compound; theory; remark; minimum adatom–S distance in the ground-state adsorption geometry [Å]; height h at the preferred adsorption site, above the top atom of the clean surface [Å]; Bader charge at the lowest-energy site [e]; abs(μ_spin) on the adatom (Hirshfeld, lowest site) [Bohr magnetons]
single Mo adatom on monolayer MoS2 under 1.5% of biaxial tension; r²SCAN+rVV10; the adatom is metastable, as it's lower once it enters or rearranges the surface; 2.27; 1.24; 0.92; 2.91
a single Si adatom on monolayer 1T-HfS2; r²SCAN+rVV10; may depend on the cell and k-mesh; 2.34; 1.20; 1.26; 0.02